First-principles data

HSE06@PBE gives Pb2MgMoO6 (I4/m) (-3% biaxial strain in the (001) plane) a theoretical band gap E<sub>g</sub> of 2.78 eV.
GGA-PBE predicts that Ba2SrSi6N2O12 (P3) (at 3 GPa) has an electron effective mass of 0.49 m0.
GGA-PBE predicts that tetragonal Ca2 Cu1 O4 Sb1 (#123) (at 10 GPa) has a relative volume variation of -9.492 %.
GFN1-xTB (tight binding) predicts that rhombohedral Al2 As5 In3 (#160) has a V/N of 24.9 Å^3/atom.
MACE-MPA-0 (machine-learned potential) predicts that tetragonal Co2 Fe1 Ni2 Pt3 (#99) has a ΔE<sub>f</sub> of -0.08 eV/atom.
In experiments on ZnTe (phase not stated), the band gap is 2.26 eV (300 K, direct; zincblende and wurtzite not distinguished). RPBE predicts that hexagonal zinc telluride (ZnTe) (#181) has a theoretical band gap E<sub>g</sub> of 0.63 eV.
PET-OMAD-S (machine-learned potential) gives trigonal Se1 Te1 Zn2 (#156) a lowest optical-branch frequency at the BZ center (negative for an imaginary mode) of 44.48 cm⁻¹.
LDA gives monoclinic K1 Li1 O6 Ta2 (#5) (+2% biaxial strain in the (010) plane, other dimensions held) a theoretical minimum direct band gap of 4.172 eV.
MACE-MPA-0 (machine-learned potential) gives tetragonal Ca8 H2 O1 Sb4 (#139) a second-order elastic constant C<sub>44</sub> of 24.20 GPa.
RPBE predicts that rock-salt MgS (Fm-3m) (+2.25% biaxial strain in the (111) plane, other dimensions held) has a hole eff. mass (directional harmonic avg.) of 0.526 m0.
HSE06 gives SnGeSe2 (Pmn21) (-0.75% biaxial strain in the (010) plane) a theoretical minimum direct band gap of 1.147 eV.
GGA-PBE gives Ba2Zr2N3F3 (Cm) (on the lattice of Ba2Ti2N3F3) (remark: doubtful) a mean density of states in a window of roughly ±0.2 eV centred on E<sub>F</sub> of 0.152 states/eV per atom.
MACE-MPA-0 (machine-learned potential) gives monoclinic silica (SiO<sub>2</sub>) (#15) (-0.8% biaxial strain in the (010) plane) a strain energy per atom of 0.542 meV/atom and a mean in-plane stress σ<sub>∥</sub> (positive = tensile) of -0.691 GPa.
GGA-PBEsol predicts that tetragonal In1 N6 Sc5 (#123) has a compression modulus of 206 GPa.
r²SCAN gives a sheet of GeS (on the lattice of GeSe) a VBM depth below vacuum of 5.50 eV.
GGA-PBE gives Na2LiSbO4 (P-6m2) (+0.5% biaxial strain in the (0001) plane) a V/N of 13.7 Å^3/atom.
MACE-MPA-0 (machine-learned potential) gives monoclinic Ce1 Cu2 Se4 Y1 (#12) a V/N of 26.0 Å^3/atom.
In experiments on ZrH2 (I4/mmm), the formation enthalpy is -163 kJ/mol, or -0.563 eV/atom (298 K). MACE-MPA-0 (machine-learned potential) predicts that ε-ZrH2 (I4/mmm) (remark: doubtful: it relaxed to a cell whose proportions differ from the given one's by over 8%) has a ΔE<sub>f</sub> of -0.63 eV/atom.
MACE-MPA-0 (machine-learned potential) gives double perovskite barium yttrium tantalate (#225) a V/N of 15.6 Å^3/atom.
LDA gives monoclinic Ge1 Si9 (#8) a theoretical band gap E<sub>g</sub> of 0.47 eV.
In experiments on BN (cubic (cBN), F-43m), the density is 3.43 g/cm³ (293 K). rev-vdW-DF2 predicts that orthorhombic boron nitride (BN) (#42) has a mass per unit volume of 2.286 g/cm3, an average nearest-neighbor distance of 1.450 Å, a unit cell dimension a of 2.514 Å, a unit-cell edge length b of 6.597 Å, a cell parameter along the c axis of 4.348 Å and a minimum B–neighbor distance d<sub>min</sub> of 1.450 Å.
r²SCAN+D4 predicts that trigonal Bi2 Se1 (#164) (+3% biaxial strain in the (10-10) plane) (remark: doubtful) has a mean density of states in a window of roughly ±0.4 eV centred on E<sub>F</sub> of 0.433 states/eV per atom.
optB86b-vdW gives cubic Ca3 O1 Sn1 (#221) (on the lattice of Sr3SnO) a compression modulus of 22 GPa.
PET-MAD-S 1.6 (machine-learned potential) predicts that trigonal Al3 In1 N4 (#156) (+1% biaxial strain in the (0001) plane) has a V/N of 11.8 Å^3/atom.